the Σ21 (4-21)[11-2] symmetric tilt grain boundary in fcc Cu was studied in r2SCAN, where its d_min(Cu-Cu) equals 2.29 Å.

Within ωB97M-V/C-PCM//B3LYP-D4, the hydrolytic cleavage of the Si–F bond in Si(OH)F2-F in liquid water (associative pathway in pure water, 3 extra explicit H2O) (remark: this method missed its lab check; the change with temperature is unreliable) is found to have a log10 of the Eyring rate constant per bond (s⁻¹) in pure water at 80 °C of 5.2 and a log10 of the Eyring rate constant per bond (s⁻¹) in pure water at 160 °C of 5.2.

Within r2SCAN+rVV10, the reaction Si-H + H2S → Si-SH + H2 of one molecule with one Si-H bond in a-SiN:H with 20 at.% H (Si44N62H26 model) (at one 1.48 Å bond picked for a low transition state, with the attacked Si bonded to 1 H and 3 N, and the leaving H to 1 Si, at the transition state) (remark: the glass is a bond-switching model; other bonds change too) is found to have an imaginary frequency ω_i of the unstable mode in an otherwise rigid glass of 392 cm-1, a d(Si–H) between the attacked and leaving atoms of 1.82 Å, an interatomic distance from the attacked Si center to the S of the reacting molecule of 2.89 Å, a distance between the S of the molecule and the transferred H of 2.02 Å and a H–H distance between the leaving and transferred atoms of 0.82 Å.

Within ωB97M-V//ωB97X-D3(BJ), the gas-phase dissociative electron attachment e⁻ + NbO(OMe)3 → Nb(OMe)3⁻ + O (remark: not checked against measurements) is found to have a thermodynamic threshold energy at 0 K of 7.49 eV.

An O atom (neighbours Ga at 1.90 Å (which has 4 O), Zn at 2.04 Å (5 O), Zn at 2.12 Å (5 O), In at 2.17 Å (6 O)) in amorphous InGaZnO4 (defect-free, quenched sample 5, 1 eV broadening, energy scale calibrated to ZnO's measured peak) was studied in LAK with a full core hole on r2SCAN geometries (remark: not checked against measurements; a learned potential made the glass), where its oxygen K-edge photoabsorption cross section at peak 1 of 3 equals 1.24 Mb, its cross section at the 2nd of 3 maxima in the O K-edge NEXAFS equals 0.74 Mb and its photoabsorption cross-section σ at the 3rd of 3 O K-edge peaks equals 0.63 Mb.

H at an interstitial site in amorphous In-Ga-Zn oxide (In:Ga:Zn = 1:3:2 at. ratio) (168-atom model no. 5) was studied in HISS + transition-state theory with r2SCAN prefactors (remark: a learned potential made the glass; the activation energy is too high, to judge by measurements; the highest saddle's energy is only estimated), where its log₁₀ D_q (cm² s⁻¹), q = +1, at 100 °C equals -21.6, its log₁₀ D_q (cm² s⁻¹), q = +1, at 200 °C equals -17.3, its log₁₀ D_q (cm² s⁻¹), q = +1, at 300 °C equals -14.5 and its log₁₀ D_q (cm² s⁻¹), q = +1, at 400 °C equals -12.5.

Within a mean-field microkinetic model on RPBE//rev-vdW-DF2 (worse than guessing on published processes), the Ir(CH2CHCH2)3/Al(N(CH3)2)3/H2 thermal ALD process for IrAl on Al/Ir-terminated IrAl(110) (doses: 10 Pa for 2 s then 100 Pa for 10 s then 100 Pa for 10 s, with 5 s purges) (remark: this model missed its lab check; the model has no sink for the precursor's carbon, so any that stays limits growth; no growth of IrAl; that may be false, as this functional puts deposition too far uphill) is found to have a net Al loading per cycle at T = 100 °C of 0.00 atoms/nm² and a net Ir loading per cycle at T = 100 °C of 0.00 atoms/nm².

Within transition-state theory on r2SCAN-D4//PBE0-D3(BJ), the gas-phase reaction Sc(MeCp)3 + NH3 → Sc(MeCp)2(NH2) + MeCpH (remark: not checked against measurements; the saddle lies below the separated products; the barrier from the reactants' complex may be much higher) is found to have a log10(k_obs/s⁻¹) under pseudo-first-order conditions, 100 Pa co-reactant, 200 °C of 1.6, a log10(k_obs/s⁻¹) under pseudo-first-order conditions, 100 Pa co-reactant, 300 °C of 1.8 and a log10(k_obs/s⁻¹) under pseudo-first-order conditions, 100 Pa co-reactant, 400 °C of 1.9.

Within PBEsol ΔSCF on r2SCAN+rVV10 geometries, a C atom (bonded to 2 H and 2 C; one of 2 alike) of intact adsorbed (1,3-cyclohexadiene)(methylcyclopentadienyl)iridium on bare Ir(111) (coverage 0.98 per nm²) (remark: its lab check passed, but had no case like this; partly dissociated, with a bond stretched by over 18%; the hole is probably overscreened in this small cell; a charge-transfer final state, so the main line may lie higher) is found to have a C 1s core-level binding energy (CLBE, Fermi-level reference, aligned to one measured peak) of 285.44 eV.

Within r2SCAN+rVV10, a bilayer of MoSSe (S-Mo-Se from the bottom) on WSe2 in AbA AbA stacking (registry given bottom first, anions in caps, strained to a shared lattice constant a) (remark: not checked against measurements) is found to have an energy relative to AbA BcB stacking of 76.02 meV per unit cell, an interlayer separation measured between the facing planes of atoms of 3.783 Å and a Δφ (electrostatic potential in vacuum, above minus below) of 667.4 mV.

a two-atom system of uncharged Ar and V in free space (lowest state identified, negative values mean the vanadium end is negative) was studied in scalar-relativistic r2SCAN, where its μ at 0.2 Å separation equals -3.02 D, its μ at 0.25 Å separation equals -1.91 D, its μ at 0.3 Å separation equals -3.14 D, its μ at 0.35 Å separation equals -2.20 D, its μ at 0.4 Å separation equals -0.24 D and its μ at 0.45 Å separation equals 3.02 D.

Hg on Zn's site at the coherent twin boundary on (111) in ZnTe (space group F-43m) (rotational twin, charge state 0) was studied in r2SCAN (remark: not checked against measurements), where its segregation energy at the site closest to the fault plane (negative = bound) equals -0.015 eV and its change in fault energy per 1% of sites, estimated for a dilute random solid solution equals 0.0 mJ/m².

gas-phase silyl group transfer between TaF5 and SiH4 producing Ta(SiH3)F4 and HF was studied in CCSD(T)//ωB97X-D3(BJ) (remark: not checked against measurements; its basis overbinds saddles with such heavy atoms, so the barrier is probably too low), where its enthalpy of activation at 298 K (singlet pathway, from separated reactants) equals 185.8 kJ/mol.

The reaction HfCl4 → HfCl3* + Cl* (dissociative adsorption) on bare monoclinic ZrO2(-111) (1.33 nm² cell) was studied in ωB97M-V//r2SCAN+rVV10 (remark: r2SCAN+rVV10 missed its lab check on barriers; a lower path may exist), where its E_a from the adsorbed state equals 0.87 eV, its E_TS relative to separated reactants equals -2.82 eV and its reverse activation barrier E_a(rev) equals 0.42 eV.

Within one-shot HSE06 on r2SCAN+rVV10 orbitals and geometries, a Pbcn HfO2 (111) slab in vacuum (5 cation layers) (top and bottom surfaces each with 2 H2O added per 48 Å², Miller indices of the 4.9 × 5.7 × 5.2 Å cell) (remark: not checked against measurements; sensitive to the arrangement of H; the k-mesh can miss a band edge) is found to have an ionisation energy (mean of both faces) of 8.34 eV, an electron affinity χ (two-surface average) of 1.88 eV and a calculated energy band gap (counting any surface states) of 6.5 eV.

SiH3 on Ru(0001) precovered with 0.25 ML O in hcp sites, (2×2) cell (molecular adsorption, coverage 0.99 nm⁻²) was studied in RPBE (remark: at best metastable, as a reacted form is lower in r2SCAN+rVV10), where its shortest interfacial Si-Ru bond, adsorbate Si to substrate Ru equals 2.47 Å.

Within harmonic transition-state theory on optB88-vdW//rev-vdW-DF2, SiH2Cl2(ads) → SiHCl2(ads) + H(ads) on the Rh(211) surface (remark: the same calculation in rev-vdW-DF2 missed its lab check on barriers; it probably has a faster way to split; the saddle is mainly another motion than the bond's breaking; further bonds break past the saddle) is found to have a log10 of the forward rate coefficient in s⁻¹ at 200 °C of 11.9, a log10 of the forward rate coefficient in s⁻¹ at 300 °C of 12.1, a log10 of the forward rate coefficient in s⁻¹ at 400 °C of 12.2, a log10 of the reverse rate coefficient in s⁻¹ per surface site at 300 °C, for unit coverages of the reacting species of -2.1 and a log10 of the reactive sticking probability at 300 °C of 0.0.

Within r2SCAN (VASP), Sc on Ga's site at the coherent twin boundary on (111) in GaP (space group F-43m) (a rotation twin, charge 0) (remark: not checked against measurements) is found to have a segregation energy at the site closest to the fault plane (negative = bound) of -0.046 eV, a minimum segregation energy among sites near the fault, negative if attractive of -0.065 eV and a change in the fault energy per 1% of sites (of the Ga sites, estimated for a dilute random solution) of -1.0 mJ/m².

Within r2SCAN, an O atom (bonded to 1 In, 1 Ga and 2 Zn; 2.85 Å from the defect) at interstitial H (charge +1; as a hydroxyl; nearest metals Zn at 2.3 Å, Ga at 2.4 Å, Ga at 2.7 Å, Zn at 2.8 Å and Zn at 3.2 Å) in amorphous mixed oxide of indium, gallium and zinc in the atomic proportions 1:1:4 (remark: such values missed their lab check; a learned potential made the glass; includes a lasting rearrangement of the glass) is found to have a NQCC C_Q for ¹⁷O of -2.29 MHz and an electric field gradient asymmetry parameter of 0.53.

Within HSE06 on r2SCAN geometries, an O atom (bonded to 3 In and 1 Zn; to 3 In without the defect; 3.72 Å from the defect) at an O vacancy holding one H (charge +1; as H on metal; the missing O was bonded to 1 In, 1 Ga and 2 Zn; nearest metals In at 1.9 Å, Zn at 2.0 Å, Zn at 2.1 Å, Ga at 2.2 Å and Ga at 3.6 Å) in amorphous In-Ga-Zn oxide (In:Ga:Zn = 2:1:1) (remark: such values missed their lab check; a learned potential made the glass) is found to have a NQCC C_Q for ¹⁷O of 4.31 MHz.

Within r2SCAN+rVV10, Hf(OMe)4 adsorbed on 4H-SiC(0001), with one OH on each top Si atom (molecular adsorption, coverage 1.02 nm⁻²) (remark: an idealized termination) is found to have a shortest interfacial Hf-O bond, adsorbate Hf to substrate O of 2.39 Å, a shortest hydrogen bond donated by surface O-H groups, H···O distance of 1.56 Å, a largest change in hafnium-oxygen bond length on adsorption of 0.127 Å and a largest change in carbon-oxygen bond length on adsorption of 0.026 Å.

Within r2SCAN, the Σ9 (552)/(-1-12)[1-10] asymmetric tilt grain boundary in CsCl-type RuAl is found to have a maximum interstitial hole radius (hole center to nearest nucleus) of 2.15 Å.

Within r2SCAN-D4/SMD//B3LYP-D4, the oxidative attack of H2O2 in water on the Si–Si bond of Si(OH)2-Si at a (100)-type edge of the hydrogen-terminated Si10 cage model of silicon (stepwise oxidative pathway, 1 M etchant, 3 added explicit waters) (remark: this method missed its lab check) is found to have a largest free energy barrier at 25 °C measured from the reactants or any preceding minimum of 53.5 kJ/mol and a log10 of the Eyring rate constant per bond (s⁻¹) at 25 °C and 1 M etchant of 3.4.

Within r2SCAN+rVV10, the reaction O-H* + O-Hf(OH)3* → (O)2Hf(OH)2* + H2O (condensation; following O-H* + HfCl4 → O-HfCl3* + HCl and then O-HfCl3* + H2O → O-HfCl2(OH)* + HCl and then O-HfCl2(OH)* + H2O → O-HfCl(OH)2* + HCl and then O-HfCl(OH)2* + H2O → O-Hf(OH)3* + HCl; the grafted Hf is bonded to one O and one OH of the surface) on amorphous SiO2 with 4.1 OH per nm² (1.45 nm² cell) (remark: not checked against measurements; may be largely strain; one patch of a glass that a learned potential made) is found to have an overall reaction energy, products separated of 0.50 eV, an E_rxn, adsorbed final state, no desorption of -0.06 eV and a desorption energy E_des (gaseous product) of 0.57 eV.